Computed values

Within r2SCAN, the iridium tin boride Ir6Sn2B in No. 225 is found to have a density of states at the Fermi energy including spin-orbit interaction of 0.37 per eV per atom.

the nickel palladium phosphide NiPd3P2 in No. 72 was studied in r2SCAN, where its 400–700 nm absorption cross section per volume of a sphere in water in the small-particle limit equals 18 μm²/μm³ and its 700–1350 nm absorption cross section per volume of a sphere in water in the small-particle limit equals 6.9 μm²/μm³.

Within r²SCAN+rVV10, YCI in No. 12 is found to have an imaginary dielectric function ε_2 (interband only) at 3 eV of 3.6 and an imaginary dielectric function ε_2 (interband only) at 5 eV of 2.6.

K3YSi2O7 in P63/mmc was studied in r2SCAN, where its electron effective mass m* equals 0.62 m₀.

the rubidium potassium bismuth bromide Rb2KBiBr6 in No. 14 was studied in r²SCAN+rVV10, where its electric field gradient (EFG) V_zz at rubidium nuclei equals -1.84 ×10²¹ V/m², its EFG asymmetry (Rb) equals 0.58, its magnitude of e²qQ/h at the Rb site equals 5.94 MHz, its frequency of the uppermost Rb NQR line equals 3.13 MHz, its electric field gradient (EFG) V_zz at potassium nuclei equals 0.62 ×10²¹ V/m² and its EFG asymmetry (K) equals 0.24.

Within r2SCAN, the strontium silver manganese sulfide SrAg2MnS4 in No. 121 is found to have a (ρλ)_max (worst transport axis) of 84.9 ×10⁻¹⁶ Ω m² and a spin polarization of the current of 5 %.

Within r2SCAN, CdP2 (cadmium diphosphide) in No. 98 is found to have a modulus of elasticity in shear of 28.5 GPa, a Young's modulus of 72.5 GPa, a Poisson ratio of 0.27, a theoretical density of 4.30 g/cm^3, a bulk modulus under hydrostatic loading of 51.8 GPa and a universal anisotropy index A^U of 2.0. Experimentally, CdP2 (α, Pna21) has a density of 4.18 g/cm³ (single crystal, X-ray).

Within r2SCAN, YSc2Ru3 in P4/mmm is found to have a wavelength of the dip in R(λ) of 660 nm and a reflectivity at the dip wavelength of 36 %.

Within HSE06, C6H10Br4FeN2 in P21/m is found to have a calculated electronic band gap of 0.9 eV.

Within r2SCAN, intermetallic Ag4AuBi in No. 51 is found to have a Drude plasma energy ħΩ_p of 5.11 eV, a r.m.s. Fermi speed of 9.34 ×10⁵ m/s, a ρ_0λ product of 18.3 ×10⁻¹⁶ Ω m², an ω_p,min of 4.54 eV, a largest intraband plasma frequency of 5.77 eV and a product of bulk resistivity and mean free path (ρ_0λ) along the optimal axis of 14.3 ×10⁻¹⁶ Ω m².

the strontium zinc arsenide SrZn2As2 in No. 139 was studied in r²SCAN shifted to the HSE06 gap, where its refractive index at 589 nm (E ⊥ c) equals 3.78 and its refractive index at 589 nm for light polarized along c equals 4.24.

intermetallic La3Cu2In3 in No. 189 was studied in r2SCAN, where its 5d orbital population per La atom (occupied states) equals 2.3, its centre of gravity of the occupied La 5d states with respect to the Fermi energy equals -2.01 eV, its 4f orbital population per La atom (occupied states) equals 0.2, its centre of gravity of the occupied La 4f states with respect to the Fermi energy equals -1.39 eV, its 3d orbital population per Cu atom (occupied states) equals 9.7 and its centre of gravity of the occupied Cu 3d states with respect to the Fermi energy equals -3.31 eV.

Within r2SCAN, intermetallic Y5Ru4Zn in No. 123 is found to have a 400–700 nm absorption cross section per volume of a sphere in water in the small-particle limit of 19 μm²/μm³ and a 700–1350 nm absorption cross section per volume of a sphere in water in the small-particle limit of 7.8 μm²/μm³.

Within r2SCAN, La6Zn2N in P21/c is found to have an electric field gradient (EFG) V_zz at zinc nuclei of 3.94 ×10²¹ V/m², an EFG asymmetry (Zn) of 0.42, a magnitude of e²qQ/h at the Zn site of 11.6 MHz, a frequency of the uppermost Zn NQR line of 3.37 MHz, an electric field gradient (EFG) V_zz at nitrogen nuclei of 0.55 ×10²¹ V/m² and an EFG asymmetry (N) of 0.43.

Within r2SCAN, the lanthanum rhodium gallium silicide LaRh2GaSi in No. 129 is found to have an ε′(633 nm) of -0.24 and an imaginary part of the relative permittivity at 633 nm of 16.

Sc3Ni2Au in P4/mmm was studied in r2SCAN, where its 400–700 nm absorption cross section per volume of a sphere in water in the small-particle limit equals 22 μm²/μm³ and its 700–1350 nm absorption cross section per volume of a sphere in water in the small-particle limit equals 9.5 μm²/μm³.

Within r²SCAN+rVV10, C12H10CoN8 in No. 2 is found to have an elastic tensor component C45 of 2.8 GPa, an elastic tensor component C46 of -3.6 GPa and an elastic tensor component C56 of -2.2 GPa.

Within r2SCAN, SrSn(PO4)2 in No. 12 is found to have a hull distance of 0.0 meV/atom, an atomisation energy per atom of 5.46 eV per atom, a theoretical density of 4.12 g/cm^3 and a formation enthalpy with spin-orbit coupling of -2.574 eV per atom. Measurements on SrSn(PO4)2 (C2/c) find a density of 4.146 g/cm³ (single crystal, 298 K, X-ray density, single-crystal X-ray diffraction).

Within r2SCAN, Au8Zn3In2 in Cmmm is found to have a volume of 19 Å³/atom.

Within r2SCAN, ScPtAu2 in I4/mmm is found to have a smallest gold–gold separation d_min of 2.81 Å and a minimum scandium–platinum bond distance d_min of 2.81 Å.

intermetallic Mn2Pd2Pt in No. 71 was studied in r2SCAN, where its calculated electronic band gap equals 0.0 eV.

Within r2SCAN, Ba8AuZn2 in C2/m is found to have a fractional change in magnetic moment per fractional change in volume of 0.28.

Within HSE06, Pt(SO4)2 (platinum(IV) sulfate) in No. 12 is found to have a calculated electronic band gap of 3.6 eV.

LaCuAl3 in I4mm was studied in r2SCAN, where its elastic tensor component C11 equals 159 GPa, its elastic tensor component C12 equals 34.8 GPa, its elastic tensor component C13 equals 63.4 GPa, its elastic tensor component C33 equals 132 GPa, its elastic tensor component C44 equals 71.0 GPa and its elastic tensor component C66 equals 61.0 GPa.